First-principles data

1. Ti2InN(0001) (P6_3/mmc)/BeTe(110) (F-43m) interface: r²SCAN+rVV10 (remark: this method failed a lab check: work of separation) W_sep 2.14 J m-2